With r²SCAN+rVV10, we obtain for SnMn2S6 in C2/m a ΔHf of -0.77 eV atom⁻¹.
Calculations on a neutral Ge antisite on the Hf site (Ge_Hf) in TiHfGe in I4/mmm (30-atom supercell) with r2SCAN yield a mean outward relaxation of the nearest neighbours around the defect of 0.080 angstrom and a maximum displacement of a host atom from its unrelaxed position of 0.108 angstrom.
Calculations on a neutral Cd vacancy defect (Vac_Cd) (site 5 of 5) in HgCd5SeTe5 in P3m1 (36-atom supercell) with r2SCAN (remark: doubtful: the moment doesn't fit the electron count, so bands are partly filled on this k-mesh) yield a total spin magnetic moment of the cell of 0.896 Bohr magnetons and a maximum local spin moment of 0.140 Bohr magnetons.
Calculations on substitutional Rb on the Fr site (Rb_Fr) in TlFrCl3 in R-3 (1-in-6 replacement) with HSE06 yield a calculated energy gap between occupied and unoccupied states of 2.292 eV.